- tetragonal SrTiO3 (I4/mcm), neutral Sr vacancy defect (Vac_{Sr}), supercell size: 40 atoms, reference: pure elements: DFT (PBE) (remark: doubtful: it includes the strain energy of another functional's geometry) defect formation energy 8.28 eV
- AlSc2N3 (Immm): DFT (PBE) a-axis length 3.085 Å, cell parameter along the b axis 4.466 Å, c-axis lattice parameter 9.237 Å, calculated density 4.147 g/cc, average nearest-neighbor distance 2.141 Å, shortest interatomic distance 2.106 Å
- HfZrTiN3 (P3m1), neutral N vacancy defect (Vac_{N}) (next to 3 Ti and 3 Zr), supercell size: 24 atoms: DFT (r2SCAN) avg. 1NN radial relaxation around the defect (+ outward, − inward) 0.058 Å, maximum change in position of a host atom 0.091 Å
- zinc blende CdSe (F-43m), Cu on the Cd site (Cu_{Cd}), site fraction 1/16: PET-OMat-S (machine-learned potential) substitution energy E_sub 1.31 eV
- CsCl-type CsH, neutral Cs interstitial (Cs_{i}), supercell size: 32 atoms: DFT (PBE) net spin magnetization integrated over the cell 0.955 μ_B, largest atomic spin magnetic moment 0.036 μ_B
- BN (Cmc2_1), neutral B antisite on the N site (B_{N}), 32-atom simulation cell, -3% equibiaxial strain parallel to (10-10): DFT (PBEsol) avg. 1NN radial relaxation around the defect (+ outward, − inward) 0.093 Å, maximum change in position of a host atom 0.158 Å
- alpha-V2O5 (Pmmn), (010) face, film 5.8 angstroms in thickness: DFT-LDA E_surf 0.88 J/m2
- CoNiAs2 (Pmma): PET-OMat-S (machine-learned potential) average volume per atom 14.1 Å³/atom
- LiI (Fm-3m), (110) face, film 10.6 angstroms in thickness: DFT (r2SCAN) calculated band gap 4.23 eV [observed: bulk LiI (NaCl structure, Fm-3m): band gap = 6.1 eV]
- BaNiS2 (P4/nmm), Al on the Ni site (Al_{Ni}), 25% Al doping: WC density of states within about 0.4 eV of the Fermi energy 0.476 states/eV per atom, spin polarization ratio near the Fermi energy -21.47 %, net spin magnetization integrated over the cell 1.893 μ_B, largest atomic spin magnetic moment 0.581 μ_B
- Y2AlSi2 (Immm), (100) face, film 8.1 angstroms in thickness: DFT (r2SCAN) (remark: doubtful: it includes the strain energy of another functional's geometry) E_surf 1.48 J/m2
- IrCoNiCu (Pmm2), (110) face, film 4.2 angstroms in thickness: DFT (PBE) E_surf 1.87 J/m2
- B31 MnP, (001) face, film 11.7 angstroms in thickness: DFT-LDA magnetic moment per atom 0.89 μB per atom
- Ta6In5 (P6_3/mmc), neutral In vacancy defect (Vac_{In}) (next to 8 Ta), supercell of 44 atoms, under tantalum-rich conditions: DFT (r2SCAN) (remark: doubtful: it includes the strain energy of another functional's geometry) defect formation energy 2.85 eV
- Mg2CdZnO4 (P3m1), neutral Zn vacancy, 32-atom cell: DFT (PBE) (remark: doubtful: the moment doesn't fit the electron count, so bands are partly filled on this k-mesh) net spin magnetization integrated over the cell 1.699 μ_B, largest atomic spin magnetic moment 0.280 μ_B
- SrCaTi2O6 (I-42m), La substituting for Sr, 1 in 4: DFT (PBE) (remark: doubtful) net spin magnetization integrated over the cell 0.341 μ_B, largest atomic spin magnetic moment 0.031 μ_B